Calculations on YAl2AsSe6 in Pm with r²SCAN+rVV10 yield a formation energy per atom of -1.03 eV atom⁻¹.
In the lab, BaBr2 (Pnma) shows a formation enthalpy of -2.52 eV/atom. With r²SCAN+rVV10, we obtain for tetragonal barium bromide in P4/n, #85 a formation energy per atom of -2.54 eV atom⁻¹.
With r²SCAN, we obtain for orthorhombic Pd3Th2Ge4 in Cmcm, #63 a formation energy per atom of -0.80 eV atom⁻¹.
With r²SCAN, we obtain for orthorhombic Li2HF in Pmc21, #26 a formation energy per atom of -1.77 eV atom⁻¹.